First-principles data

When GaZnCu$_{2}$Sc$_{4}$ [R-3m] is calculated with DFT-r2SCAN, the C11 is 164 GPa, the C12 is 60.3 GPa, the C13 is 47.2 GPa, the C33 is 171 GPa, the C44 is 38.6 GPa and the C14 is -19.1 GPa.